Formula  Symmetry  Method  Result
SrPd2Al  P63/mmc  SevenNet-l3i5 (machine-learned potential)  elastic constant C44 18.01 GPa; Poisson's ratio (Hill average) 0.346; longitudinal speed of sound in a polycrystal 3.925 km/s; transverse speed of sound in a polycrystal 1.904 km/s; elastic Debye temperature 226.6 K
rhombohedral BaO₃Sb  R3̄  MACE-MPA-0 (machine-learned potential)  elastic constant C44 46.03 GPa; highest zone-centre vibration of the computed cell 565.4 cm⁻¹; Poisson's ratio (Hill average) 0.350; longitudinal speed of sound in a polycrystal 5.047 km/s; transverse speed of sound in a polycrystal 2.422 km/s; elastic Debye temperature 322.1 K
rhombohedral As₂Ca₄ClI  R3̄m  PET-OMat-S (machine-learned potential)  elastic constant C44 12.37 GPa; Poisson's ratio (Hill average) 0.278; longitudinal speed of sound in a polycrystal 3.929 km/s; transverse speed of sound in a polycrystal 2.179 km/s; elastic Debye temperature 234.3 K
tetragonal Al₃Co₄Ge  P4/mmm  PET-OMat-S (machine-learned potential)  elastic constant C44 100.4 GPa; Poisson's ratio (Hill average) 0.314; longitudinal speed of sound in a polycrystal 6.195 km/s; transverse speed of sound in a polycrystal 3.225 km/s; elastic Debye temperature 472.2 K
tetragonal As₂In₆P₃Sb  P4̄m2  PET-MAD-S 1.6 (machine-learned potential)  elastic constant C44 35.14 GPa; Poisson's ratio (Hill average) 0.305; Vickers hardness (empirical estimate) 3.906 GPa; longitudinal speed of sound in a polycrystal 4.210 km/s; transverse speed of sound in a polycrystal 2.230 km/s; elastic Debye temperature 244.3 K
tetragonal HgIn₂LaSi  I4mm  PET-OMat-S (machine-learned potential)  elastic constant C44 4.72 GPa; Poisson's ratio (Hill average) 0.401; longitudinal speed of sound in a polycrystal 2.876 km/s; transverse speed of sound in a polycrystal 1.171 km/s; elastic Debye temperature 133.9 K
hexagonal La₂LuO₆Y  P6̄m2  SevenNet-l3i5+D3(BJ) (machine-learned potential)  elastic constant C44 27.46 GPa; highest zone-centre vibration of the computed cell 638.0 cm⁻¹; Poisson's ratio (Hill average) 0.344; longitudinal speed of sound in a polycrystal 5.236 km/s; transverse speed of sound in a polycrystal 2.553 km/s; elastic Debye temperature 314.8 K
rhombohedral Al₃GeSc₂  R3̄m  MACE-MPA-0 (machine-learned potential)  elastic constant C44 62.61 GPa; Poisson's ratio (Hill average) 0.244; longitudinal speed of sound in a polycrystal 6.821 km/s; transverse speed of sound in a polycrystal 3.967 km/s; elastic Debye temperature 499.5 K